Calculated properties

With r2SCAN+SOC, we obtain for electrons in As₂CuSb (I4̄2d) (remark: The undoped crystal's own electrons and holes change the coefficient by 10 μV/K or more up to 10²⁰ per cm³ at 300 K, up to 10²⁰ at 600 K and up to 10²¹ at 900 K, and the second set's often at heavier doping and lower temperature too. Those values, of which some even have their sign reversed, hang on the overlap, and on giving electrons and holes the same relaxation time. r2SCAN can close a real gap. HSE06 gives these bands no gap) a maximum S²σ/τ at 300 K of 11 ×10¹⁰ W/(m K² s), a maximum S²σ/τ at 600 K of 34 ×10¹⁰ W/(m K² s) and a maximum S²σ/τ at 900 K of 50 ×10¹⁰ W/(m K² s). With HSE06+SOC, we obtain for holes in TaRhSn (F-43m) a maximum S²σ/τ at 300 K of 27 ×10¹⁰ W/(m K² s), a maximum S²σ/τ at 600 K of 86 ×10¹⁰ W/(m K² s) and a maximum S²σ/τ at 900 K of 130 ×10¹⁰ W/(m K² s). Calculations on holes in MgGeSe2 (P-3m1) with HSE06+SOC yield a maximum S²σ/τ at 300 K of 18 ×10¹⁰ W/(m K² s), a maximum S²σ/τ at 600 K of 40 ×10¹⁰ W/(m K² s) and a maximum S²σ/τ at 900 K of 64 ×10¹⁰ W/(m K² s). With HSE06+SOC, we obtain for electrons in cubic perovskite rubidium lead fluoride a maximum S²σ/τ at 300 K of 2.6 ×10¹⁰ W/(m K² s), a maximum S²σ/τ at 600 K of 7.1 ×10¹⁰ W/(m K² s) and a maximum S²σ/τ at 900 K of 13 ×10¹⁰ W/(m K² s). Calculations on electrons in cadmium oxide (P3m1) with HSE06+SOC yield a maximum S²σ/τ at 300 K of 1.6 ×10¹⁰ W/(m K² s), a maximum S²σ/τ at 600 K of 4.4 ×10¹⁰ W/(m K² s) and a maximum S²σ/τ at 900 K of 8.0 ×10¹⁰ W/(m K² s). Calculations on electrons in Ag₂AsAuS₄ (I4̄) with r2SCAN+SOC (remark: The undoped crystal's own electrons and holes change the coefficient by 10 μV/K or more up to 10¹⁸ per cm³ at 600 K and up to 10¹⁹ at 900 K, and the second set's often at heavier doping and lower temperature too. Those values hang on the gap, and on giving electrons and holes the same relaxation time. r2SCAN usually makes a gap too narrow. HSE06 gives these bands a gap of 0.83 eV) yield a maximum S²σ/τ at 300 K of 0.97 ×10¹⁰ W/(m K² s), a maximum S²σ/τ at 600 K of 3.4 ×10¹⁰ W/(m K² s) and a maximum S²σ/τ at 900 K of 10 ×10¹⁰ W/(m K² s). Calculations on electrons in Ag₂GeHgS₂Se₂ (Fmm2) with HSE06+SOC yield a peak relaxation-time-normalized power factor at 900 K with S at least 100 μV K⁻¹ in absolute value of 6.7 ×10¹⁰ W/(m K² s). With r2SCAN+SOC, we obtain for electrons in S₃SeSn₃ (P2₁/m) (remark: The undoped crystal's own electrons and holes change the coefficient by 10 μV/K or more up to 10¹⁹ per cm³ at 300 K, up to 10²⁰ at 600 K and up to 10²⁰ at 900 K, and the second set's often at heavier doping and lower temperature too. Those values, of which some even have their sign reversed, hang on the overlap, and on giving electrons and holes the same relaxation time. r2SCAN can close a real gap. HSE06 gives these bands a gap of 0.20 eV) a maximum S²σ/τ at 300 K of 16 ×10¹⁰ W/(m K² s), a maximum S²σ/τ at 600 K of 32 ×10¹⁰ W/(m K² s) and a maximum S²σ/τ at 900 K of 39 ×10¹⁰ W/(m K² s).